Calculated properties

Within DFT-PBEsol, ordered In0.5Al0.5N (space group P-4m2) (at 3 gigapascals) is found to have a V/N of 12.5 Å^3/atom.
HfZrCo2Zn (space group Imm2) (uniaxial [010] strain of +1.5%) was studied in HSE12s, where its calculated bandgap energy equals 0.00 eV.
NiPt2Se6 (space group R-3) was studied in r2SCAN+rVV10, where its N(E) within ~0.4 eV of EF equals 0.366 states/eV per atom and its ΔE_mix vs. P-3m1 NiSe2 and P-3m1 PtSe2 equals 12.40 meV per atom.
Ga5N4As (space group I-4m2) was studied in PET-OMAD-S (machine-learned potential), where its V/N equals 13.2 Å^3/atom.
H8PNF2 (space group F-43m) was studied in AM05, where its harmonic mean of the directional hole effective masses equals 2.461 m₀.
MgCu2SnSSe3 (space group Cm) was studied in DFT-r2SCAN, where its frequency of the lowest Γ-point optical mode (negative values denote imaginary frequencies) equals 60.49 cm⁻¹.
Within DFT-PBEsol, InAuNiSn (space group P3m1) is found to have a Debye characteristic temperature from elastic data of 230.2 K.
Nb6RhAu (space group Pm-3) was studied in LAK, where its calculated bandgap energy equals 0.00 eV.